Calculated properties

When the Cu2BaAs2(101) surface (space group I4/mmm, #139) (thickness t = 11.8 Å) is calculated with GGA-PBE (remark: doubtful: it includes the strain energy of another functional's geometry), the surface energy is 0.5 J/m².
When the GaPtY(10-10) surface (space group P-62m, #189) (thickness t = 18.9 Å) is calculated with SevenNet-l3i5 (machine-learned potential), the surface energy is 1.1 J/m².
When the (11-20) surface of In4AlAs5 (space group R3m) (6.5 Å film) is calculated with RPBE (remark: doubtful: it includes the strain energy of another functional's geometry), the surface energy is 0.4 J/m².
We ran WC on the ZnIr2Si2(0001) surface (space group P-3m1, #164) (thickness t = 11.0 Å) (remark: doubtful: it includes the strain energy of another functional's geometry) and found that its surface energy is 1.4 J/m².
When the HP3-SiS2(110) surface (thickness t = 6.0 Å) is calculated with PBE+D3(BJ) (remark: doubtful: it includes the strain energy of another functional's geometry), the surface energy is 0.7 J/m².
When the L1₀-ordered AgAu(101) surface (thickness t = 12.0 Å) is calculated with EAM (force field), the surface energy is 1.0 J/m².
We ran GGA-PBEsol on the (10-10) surface of W2AlN (space group P63/mmc) (4.9 Å film) (remark: doubtful: it includes the strain energy of another functional's geometry) and found that its surface energy is 2.3 J/m².
We ran DFT-LDA on the (101) surface of CoNiSi4 (space group P4/mmm) (9.2 Å film) (remark: doubtful: it includes the strain energy of another functional's geometry) and found that its surface energy is 1.6 J/m².